DFT results

When RbScZnBr4Cl2 (C2, monoclinic) is calculated with HSE06+BSE, the lowest direct exciton binding energy is 1.189 eV, the lowest bright exciton energy is 3.191 eV and the refractive index n at 589 nm with electron-hole interaction is 2.001.
We ran r²SCAN on Mg2HgZn3Te6 (P3m1, trigonal) and found that its ρ is 5.340 g cm⁻³, its mean nearest-neighbor separation is 2.697 Å, its lattice parameter along the a axis is 4.449 Å, its length of lattice vector c is 21.96 Å and its ⟨dNN⟩ (Mg site, 4-fold coordination) is 2.771 Å.